Calculated properties

Ti3NbO8 in Pmm2, neutral V_Ti defect (site 1 of 3), relative to the pure elements, supercell of 24 atoms / PBE / defect formation energy: 8.67 eV
RuAl2 in I4/mmm, neutral Ru vacancy, 27-atom cell, Al-rich / MACE-MPA-0+D3(BJ) (machine-learned potential) / defect formation energy: 0.93 eV
CuAl2S4, neutral Al vacancy (4-fold site) in a sheet, 28-atom cell, from the pure elements / PET-OMat-S (machine-learned potential) / defect formation energy: 3.03 eV
ordered AlP0.6As0.4 in Cm, neutral V_Al defect (site 2 of 5), relative to the pure elements, supercell of 30 atoms / MACE-MPA-0 (machine-learned potential) / defect formation energy: 3.62 eV
Cd2SbPS6, neutral V_Cd defect in a sheet, relative to the pure elements, supercell of 30 atoms / PBE (remark: doubtful: it includes the strain energy of another functional's geometry) / defect formation energy: 3.00 eV
IrLaSi3 in I4mm, neutral Ir_La defect, relative to the pure elements, supercell of 25 atoms / PBEsol / defect formation energy: 4.42 eV
Ti8C5 in R-3m, neutral V_Ti defect (4-fold site), 26-atom cell, Ti-rich growth conditions / PBEsol / defect formation energy: 6.39 eV
ordered Ga0.5Al0.5Sb in R3m, neutral Al_Ga defect, relative to the pure elements, supercell of 28 atoms / PET-OMAD-S+D3(BJ) (machine-learned potential) / defect formation energy: 0.08 eV
beta-AlCo, neutral V_Co defect, 32-atom cell, Co-rich growth conditions / SevenNet-0 (machine-learned potential) / defect formation energy: 1.13 eV
ordered In0.5Ga0.5S in R3m, neutral V_In defect, relative to the pure elements, supercell of 28 atoms / LDA (remark: doubtful: it includes the strain energy of another functional's geometry) / defect formation energy: 2.83 eV
bixbyite Y2O3, neutral V_Y defect (site 1 of 2), 40-atom cell, O-rich growth conditions / MACE-MPA-0 (machine-learned potential) / defect formation energy: 2.87 eV
AlTi6SiC4 in P-6m2, neutral V_Al defect, relative to the pure elements, supercell of 48 atoms / SevenNet-l3i5 (machine-learned potential) / defect formation energy: 2.48 eV